Compound & Symmetry & Case & Theory & Remark & Result & experiment \\
\hline
tantalum tungsten carbide (Ta4WC5) & R-3m, #166 & -0.75% biaxial strain in the (0001) plane & PBE & - & D(E) averaged from about 0.2 eV below to about 0.2 eV above EF 0.338 states/eV per atom; strain energy 2.365 meV atom⁻¹; average in-plane stress (tensile positive) -4.498 GPa & - \\
β-MnNi & - & - & PBEsol & - & D(E) averaged from about 0.2 eV below to about 0.2 eV above EF 0.777 states/eV per atom; Fermi-surface average of vF 3.461 10⁵ m/s; degree of spin polarisation around EF -63.11 %; elastic tensor component C12 172.4 GPa; elastic tensor component C44 120.7 GPa; largest on-site spin moment 3.333 μ_B & - \\
strontium tin phosphide (SrSnP) & P4/nmm, #129 & - & PBE & - & D(E) averaged from about 0.2 eV below to about 0.2 eV above EF 0.275 states/eV per atom & - \\
Ag2CuSn & Pmn21 & -2.4% biaxial strain in the (001) plane & PBEsol & - & D(E) averaged from about 0.2 eV below to about 0.2 eV above EF 0.258 states/eV per atom; strain energy 7.278 meV atom⁻¹; average in-plane stress (tensile positive) -2.287 GPa & - \\
In5N2P3 & Cm, #8 & -3% biaxial strain in the (11-20) plane & TPSS & - & D(E) averaged from about 0.2 eV below to about 0.2 eV above EF 0.066 states/eV per atom & - \\
platinum nickel silicide (PtNiSi2) & Pmn21, #31 & - & vdW-DF-cx & - & D(E) averaged from about 0.2 eV below to about 0.2 eV above EF 0.282 states/eV per atom & - \\
intermetallic Ag5CuSn2 & Pmm2, #25 & -2% biaxial strain in the (010) plane & PBE & - & D(E) averaged from about 0.2 eV below to about 0.2 eV above EF 0.280 states/eV per atom; average in-plane stress (tensile positive) -1.950 GPa & - \\
Hf2Si2PBr & P4mm, #99 & - & PBE & doubtful & D(E) averaged from about 0.2 eV below to about 0.2 eV above EF 0.145 states/eV per atom & - \\
Ti2PN & P4/mmm, #123 & - & PBE & - & D(E) averaged from about 0.2 eV below to about 0.2 eV above EF 0.582 states/eV per atom; Fermi-surface average of vF 5.124 10⁵ m/s & - \\
CsCl-type ruthenium aluminide & - & at 5 GPa & RPBE & - & D(E) averaged from about 0.2 eV below to about 0.2 eV above EF 0.798 states/eV per atom; Fermi-surface average of vF 5.516 10⁵ m/s & - \\
potassium silver iron hydride (K2AgFeH6) & P4/mmm, #123 & - & AM05 & - & D(E) averaged from about 0.2 eV below to about 0.2 eV above EF 0.493 states/eV per atom; degree of spin polarisation around EF -81.47 %; largest on-site spin moment 1.885 μ_B & - \\
tantalum molybdenum selenide (TaMoSe4) & P-6m2, #187 & +3% uniaxial strain along [11-20], other dimensions held & PBE+D3(BJ) & - & D(E) averaged from about 0.2 eV below to about 0.2 eV above EF 0.436 states/eV per atom & - \\
CdB2CSi & Ima2, #46 & at 9 GPa & PBEsol & - & D(E) averaged from about 0.2 eV below to about 0.2 eV above EF 0.172 states/eV per atom & - \\
TiWAl6 & P4/mmm & -2.4% biaxial strain in the (001) plane & WC & - & D(E) averaged from about 0.2 eV below to about 0.2 eV above EF 0.312 states/eV per atom & - \\
scandium niobium silicide (ScNbSi4) & F222, #22 & - & r2SCAN & - & D(E) averaged from about 0.2 eV below to about 0.2 eV above EF 0.326 states/eV per atom & - \\
L12 Pd3Fe & Pm-3m & - & PBE & - & D(E) averaged from about 0.2 eV below to about 0.2 eV above EF 0.901 states/eV per atom; Fermi-surface average of vF 2.754 10⁵ m/s; degree of spin polarisation around EF -52.37 %; largest on-site spin moment 3.297 μ_B & ordered moment 2.86 μB (for Fe, ordered alloy, neutron diffraction) \\
beta-TaRu & - & - & r2SCAN & - & D(E) averaged from about 0.2 eV below to about 0.2 eV above EF 1.475 states/eV per atom; Fermi-surface average of vF 3.457 10⁵ m/s & - \\
manganese telluride (Mn2Te3) & R-3c, #167 & -0.8% biaxial strain in the (0001) plane & LDA & - & D(E) averaged from about 0.2 eV below to about 0.2 eV above EF 0.829 states/eV per atom; largest on-site spin moment 2.349 μ_B & - \\
SiC & Imm2 & - & r2SCAN & - & D(E) averaged from about 0.2 eV below to about 0.2 eV above EF 0.202 states/eV per atom & - \\
SnTe (tin telluride) & Cmcm, #63 & - & PW91 & doubtful & D(E) averaged from about 0.2 eV below to about 0.2 eV above EF 0.030 states/eV per atom & - \\
hafnium tantalum selenide (HfTaSe4) & - & ultrathin sheet & LDA & - & D(E) averaged from about 0.2 eV below to about 0.2 eV above EF 0.365 states/eV per atom & - \\
bcc silver & - & - & RPBE & - & D(E) averaged from about 0.2 eV below to about 0.2 eV above EF 0.278 states/eV per atom; Fermi-surface average of vF 13.82 10⁵ m/s & - \\
intermetallic IrRhCu6 & P-6m2, #187 & at 8 GPa & r2SCAN & - & D(E) averaged from about 0.2 eV below to about 0.2 eV above EF 0.798 states/eV per atom & - \\
intermetallic PdPt2 & P-3m1, #164 & - & WC & - & D(E) averaged from about 0.2 eV below to about 0.2 eV above EF 1.897 states/eV per atom; Fermi-surface average of vF 3.483 10⁵ m/s & - \\
intermetallic Ni2Au2In3Sn3 & P3m1, #156 & +1.6% biaxial strain in the (10-10) plane & rSCAN & - & D(E) averaged from about 0.2 eV below to about 0.2 eV above EF 0.316 states/eV per atom & - \\
intermetallic Cu3Pb & P-6m2, #187 & on the lattice of Cu3Ge & PBEsol+D3 & - & D(E) averaged from about 0.2 eV below to about 0.2 eV above EF 0.288 states/eV per atom; Fermi-surface average of vF 9.873 10⁵ m/s & - \\
Ti2N (dititanium nitride) & R-3m, #166 & - & PBE & - & D(E) averaged from about 0.2 eV below to about 0.2 eV above EF 0.839 states/eV per atom; Fermi-surface average of vF 2.907 10⁵ m/s & - \\
WNbTe4 & - & sheet & r2SCAN+rVV10 & - & D(E) averaged from about 0.2 eV below to about 0.2 eV above EF 0.336 states/eV per atom & - \\
LaAuAl3 & I4mm & - & PBEsol & - & D(E) averaged from about 0.2 eV below to about 0.2 eV above EF 0.255 states/eV per atom & - \\
HfTa3Si2Ge2 & Pm & - & r2SCAN & - & D(E) averaged from about 0.2 eV below to about 0.2 eV above EF 0.499 states/eV per atom & - \\
Sr2MnNiO6 & P4/mmm & - & revPBE & - & D(E) averaged from about 0.2 eV below to about 0.2 eV above EF 0.732 states/eV per atom; largest on-site spin moment 2.097 μ_B & - \\
intermetallic CuAl7 & C2/m, #12 & at 3 GPa & PBE & - & D(E) averaged from about 0.2 eV below to about 0.2 eV above EF 0.367 states/eV per atom & - \\